crystal & symmetry & functional & remark & mixing energy relative to K₂CN₂ and K₂SiN₂ in the C2/m structure [meV/atom] \\
\hline
K₄SiCN₄ & C2/m & PBEsol+D3(BJ) & doubtful: the cell and its end members may not have kept one structure & 28.58 \\